Simulation summary

PBEsol on r2SCAN geometries run on single interstitial Co atom in a-Si3N4, defect charge +2, EF at mid-gap, mean over cells (lowest-energy site in each) (remark: not checked against measurements; a learned potential made the glass; the guest binds to a flaw of the glass in some cells) finished: solution energy (against bulk Co) = 2.93 eV, solution energy (against a free Co atom) = -2.89 eV
RPBE + a wind-force scattering model run on IrAl (No. 221), jump of one host Ir atom into a neighboring Ir vacancy, jump vector (1, 0, 0) in fractional coordinates, jump length 2.99 Å (remark: the same calculation in r2SCAN missed its lab check; the calculated sign isn't robust; its sign is often wrong in transition metals) finished: electron-wind coefficient K, the wind's effective charge times the resistivity (negative if pushed along the electron flow) (current along the jump) = -34 μΩ cm
ωB97M-V//ωB97X-D3(BJ) run on gaseous WS2, name: tungsten disulfide (remark: a ground state's spin is unsure) finished: change in the cation's energy on relaxing from the neutral's geometry = -0.18 eV, change in the anion's energy on relaxing from the neutral's geometry = -0.34 eV
HISS + transition-state theory with a kT/h prefactor run on O vacancy near the amorphous SiO2/β-Ga2O3(010) interface, 0.8 Å into the β-Ga2O3 from interface 1, total charge +1, reaction: H in the O vacancy → the vacancy + H on a nearby anion (remark: one path at one site in one model; may include a change elsewhere in the stack; not checked against measurements) finished: log10 of the zero-point-corrected forward rate per second (at 125 °C) = -11.5, log10 of the zero-point-corrected forward rate per second (at 400 °C) = -1.3
harmonic transition-state theory on rev-vdW-DF2 run on elementary step MoOI3* + * → MoI3* + O* on tetragonal MoSi2(112) with Si termination (remark: this method missed its lab check on barriers; the saddle has no imaginary mode on a rigid slab; further bonds break past the saddle) finished: log10 of the forward rate constant in s⁻¹ (200 °C) = 11.4, log10 of the forward rate constant in s⁻¹ (300 °C) = 11.6, log10 of the forward rate constant in s⁻¹ (400 °C) = 11.7, log10 of the backward rate constant in s⁻¹ (300 °C, per site at unit coverages) = 4.5
r2SCAN meta-GGA run on bismuth-doped silicon (Fd-3m) with a substitutional dopant concentration of 7.7×10²⁰ cm⁻³ (1.56 at.%), host at its undoped r2SCAN lattice constants, with an ordered array of neutral impurities (remark: the same calculation in HSE06 missed its lab check) finished: change from spin-orbit coupling in the optical effective mass (undoped host with as many electrons in rigid bands) = 0.0 %
rev-vdW-DF2 run on Mo(CH2CHCH2) adsorbed on Mo(111) finished: shortest bond from adsorbate Mo to surface Mo = 2.54 Å, shortest bond from adsorbate C to surface Mo = 2.45 Å, longest Mo-C bond length within the adsorbate = 2.35 Å, longest C-H bond length within the adsorbate = 1.11 Å, C-C bond length within the adsorbate = 1.45 Å
r2SCAN + transition-state theory with r2SCAN vibrations run on Al adatom on Al-terminated Cmmm Al2Ti(001), unreconstructed, most stable termination, a < b (remark: this method missed its lab check on pure metals' adatoms; this ideal face wouldn't be stable in equilibrium) finished: log10 of the defect's own diffusion coefficient in cm²/s at 300 °C (across [100]) = -10.3
transition-state theory on HSE06-D3(BJ)//r2SCAN+rVV10 run on a-TiO2 slab with 4.1 surface OH per nm², tetrakis(dimethylamido)hafnium adsorbed on a full inhibitor layer of 3-hexyne (bound by hexyne + H* → C6H11*; 2.7 per nm²), less one molecule per cell,, in-plane cell area 1.46 nm², pressure of the gas 10 Pa (remark: not checked against measurements; it binds more strongly between the inhibitors; one patch of a glass that a learned potential made; rates may be too high at low temperature; with estimated vibrations) finished: log10 of the equilibrium fractional coverage by the intact molecule, ignoring reactions (250 °C) = -7.1
HSE06 hybrid DFT run on defect complex V_O + 2 H near the heterointerface of an amorphous HfO2 film on amorphous InGaZnO4, 6.3 Å from interface 1 on the amorphous InGaZnO4 side (remark: one site in one model; a nearby site is lower; a lower state of another sort isn't counted; a lower structure may be missing; the passivant doesn't stay bonded at the defect; includes a wider rearrangement of the stack; not checked against measurements) finished: passivation reaction energy (negative if exothermic) exchanging atoms with H2 molecules (Fermi level at mid-gap of amorphous InGaZnO4) = -3.52 eV
r2SCAN ΔSCF on r2SCAN+rVV10 geometries run on amorphous InGaZnO4 surface with OH at an areal density of 6.9 nm⁻², C atom (bonded to 2 H, C and Al; one of 3 alike) of intact adsorbed AlEt3, at a coverage of 0.86/nm² (remark: its lab check passed, but had no case like this; one small patch, and a learned potential made the glass; the surface is metastable, as it has a lower form; at best metastable, as a reacted form is lower) finished: core-level C 1s binding energy (from the vacuum level of the adsorbate-free surface, calibrated to one measured line) = 287.84 eV
scalar-relativistic r2SCAN run on an isolated pair of neutral Nb and Os atoms, lowest electronic state found, the interaction energy over the bare nuclei's repulsion (remark: not checked against measurements; lacks spin-orbit coupling, which matters here) finished: screening function (1.1 Å apart) = 0.00324, screening function (1.2 Å apart) = 0.00208, screening function (1.3 Å apart) = 0.00127, screening function (1.4 Å apart) = 0.000723, screening function (1.5 Å apart) = 0.000353, screening function (1.6 Å apart) = 0.000108
r2SCAN+rVV10 run on Cl-covered Si(001)-2×1, reaction Ge2H6(g) + Cl* → GeH3* + GeH3Cl(g) (exchange with a surface group; the two bonds swap partners) at a surface Ge atom next to Si, 2.36 nm² cell finished: length of the new Ge-Ge bond in the product = 2.43 Å
rev-vdW-DF2//r2SCAN+rVV10 run on a-SiO2 slab with 4.1 surface OH per nm², HfCl4 adsorbed on a full inhibitor layer of 1,3-diisopropylimidazol-2-ylidene (bound by IiPr + H* → C9H17N2*; 0.7 per nm²), simulation cell cross-section 1.45 nm² (remark: not checked against measurements; includes a rearrangement of the surface; one patch of a glass that a learned potential made; the slab has a lower form) finished: molecular adsorption energy (negative if bound) = -2.12 eV
rev-vdW-DF2 run on reaction Al(dmap)(CH3)2* → Al(dmap)(CH3)* + CH3* on Cu(111), dmap: 1-dimethylamino-2-propoxide (remark: this method puts whole depositions too far uphill) finished: reaction energy (each species adsorbed separately) = 0.06 eV
r2SCAN meta-GGA run on amorphous oxide with a metal composition of In:Ga:Zn = 2:2:1, Zn atom (bonded to 4 O at 1.89 to 2.06 Å), pristine, quenched model 5 (remark: such values missed their lab check; a learned potential made the glass; the sign means little, as η is near 1) finished: quadrupole coupling C_Q of ⁶⁷Zn = -22.6 MHz, field-gradient asymmetry η = 0.94
PBEsol (partly with r2SCAN force constants) + T-matrix and Boltzmann transport run on monoclinic HfO2 (No. 14), Be at the Hf position, charge state -2, off-site Be (interstitial–vacancy-like), free-carrier scattering neglected, directionally averaged (remark: the same calculation in r2SCAN missed its lab check on dopants that give free carriers; the defect's scattering is probably a little low; the host's anharmonic force constants fit less well than usual) finished: threshold defect concentration (lowering the lattice thermal conductivity at 300 K by 10%) = 2.9e+19 cm⁻³, threshold defect concentration (lowering the lattice thermal conductivity at 300 K by 50%) = 4e+20 cm⁻³
r2SCAN+rVV10 run on adsorbed OH on bare Pd(111), adsorbed without dissociation, 0.95/nm² (remark: this method missed its lab check) finished: adsorption energy (negative if bound) = -2.64 eV
HSE06 ΔSCF on r2SCAN geometries run on amorphous In-Ga oxide (In:Ga = 2:1), In atom (neighbours O at 2.15, 2.16, 2.22, 2.33, 2.38 and 2.63 Å; H at 1.82 Å; nearest metal Ga at 3.12 Å; 1.82 Å from the defect) at an O vacancy holding one H (charge +1; as H on metal; the missing O was bonded to 2 In and 1 Ga; nearest metals In at 2.0 Å, In at 2.1 Å, Ga at 2.8 Å, In at 3.1 Å and Ga at 3.2 Å) (remark: not checked against measurements; a learned potential made the glass; includes a lasting rearrangement of the glass; without the cell's charged background, about 0.2 eV higher per unit of positive charge) finished: core-level In 3d binding-energy shift (relative to its element's mean in the defect-free film) = -0.35 eV
DFT (PBEsol) run on tetragonal (P42/nmc) ZrO2 with Ca on 3.12% of the cation sites and Mo on 3.12% of the cation sites, stress-free, one quasi-random Zr30CaMoO64 cell (remark: not checked against measurements) finished: shortest edge of the pseudocubic cell = 5.077 Å, middle edge of the pseudocubic cell = 5.087 Å, longest edge of the pseudocubic cell = 5.178 Å
r2SCAN on HSE06 geometries run on diamond cubic Si (No. 227), vacancy-O pair (V_{Si}–O_{i}), -1 charge state, S = 1/2, near-C2v symmetry finished: net spin on all the O atoms = 0.03 electrons, net spin on all the Si atoms = 0.97 electrons
ωB97M-V//ωB97X-D3(BJ) run on dissociation of gaseous SbO2(OH)⁻ into SbO2 and OH⁻ (remark: not checked against measurements) finished: dissociation energy at 0 K = 4.04 eV
DD-PBE0 on r2SCAN geometries run on single Zn impurity atom in fluorosilicate glass (FSG) (SiOF) with 7% F, defect charge +2, EF at mid-gap, mean over cells (lowest-energy site in each) (remark: not checked against measurements; the glass is a bond-switching model) finished: solution energy (against a free Zn atom) = 0.25 eV
DD-PBE0 run on N-doped amorphous In-Ga-O (one N_O, In:Ga = 1:1), oxygen position formerly bound to three gallium atoms at 1.89, 1.92 and 2.20 Å and one indium atom at 2.16 Å (remark: a learned potential made the glass; not checked against measurements, and a related check on crystals missed; a single hole may be bound too weakly; one site in one model; includes a lasting rearrangement of the glass) finished: transition level below conduction band (+1/0) = 1.18 eV, transition level above valence band (+1/0) = 2.57 eV